Computed values

We ran DFT (PBEsol) on MnSnF6 in R-3 (remark: not the ground state) and found that its magnetic moment is 0.62 μ_B/atom.